Within TASK, Cs₂AuAs in Cmcm, No. 63 (same cell size and shape as Cs₂AuSb) is found to have a hole mass (harmonic mean over directions) of 1.393 m_e.
Within r2SCAN, CrFePt₆ in P4/mmm, No. 123 (+1.6% biaxial (110) strain at constant perpendicular cell length) is found to have a density of states within about 0.2 eV of the Fermi level of 1.017 states/eV per atom, a spin polarisation near the Fermi level of 35.67 %, a largest spin moment on one atom of 3.573 μB, an energy relative to the unstrained cell of 11.86 meV/atom and a mean in-plane stress, positive in tension of 7.693 GPa.
Mo₈Cr in I4/mmm, No. 139 was studied in HSE06, where its density of states within about 0.2 eV of the Fermi level equals 0.440 states/eV per atom.
KInO2 in R-3m (on the lattice of KPrO2) was studied in PBEsol, where its mean distance to the nearest neighbour equals 2.468 Å and its mean distance from the In site to its 6 nearest neighbours equals 2.332 Å.